| Formula | Space group | Case | Theory | Result |
|---|---|---|---|---|
| Sc8Sn2SeS5 | Immm | - | DFT (PBEsol) | bulk modulus K 91 GPa |
| Ti8Pb3SiN4 | R-3m | - | DFT (PBEsol) | E_f -1.07 eV/atom |
| Ba4AgIn | P4/mmm | (101) facet, 15.9 Å thick | r2SCAN meta-GGA | work function 2.25 eV |
| RbGdTe4 | P4/nbm | (100) surface, 13.5 Å film | SevenNet-0 (machine-learned potential) | surface energy per unit area 0.30 J/m² |
| YGaI4 | C2/m | - | HSE06 hybrid DFT | calculated largest E_g near the Fermi energy 1.824 eV; calculated energy gap between occupied and unoccupied states 1.824 eV |
| NiPt | C2/m | - | r2SCAN meta-GGA | a 5.340 angstrom; lattice parameter b 5.340 angstrom; unit-cell parameter c 7.844 angstrom |
| Ti2In2N | R-3m | (11-20) surface, 10.9 Å film | HSE06 hybrid DFT | calculated energy band gap 0.00 eV |
| Mg2HgS3 | Fdd2 | (010) facet, 6.1 Å thick | HSE06 hybrid DFT | surface energy per unit area 0.44 J/m² |
| AuSn3Sb | P2_1/c | (001) facet, 5.9 Å thick | DFT (PBEsol) | calculated energy band gap 0.00 eV |
| Mn2CoIrNi5 | Cm | - | DFT (PBEsol) | cell volume per atom 11.1 Å3/atom |
| La7BiSb2N2 | I4/mmm | fluorine atom occupying a nitrogen lattice site, 10% F doping | r2SCAN meta-GGA | N(E) within ~0.4 eV of E_F 0.788 states/eV per atom |
| MgCuP | P63mc | - | DFT-LDA | calculated energy band gap 0.33 eV |